Calculated properties

r2SCAN+rVV10 gives (Mg, Ta) co-doped layered hexagonal GaN with 8.33% Mg and 4.17% Ta on the cation sites, layers held flat (unstressed, disorder represented by a single Ga₄₂Mg₄Ta₂N₄₈ quasirandom cell) a CN_eff(N) of 3.7 and a mean bond length around N of 1.959 Å.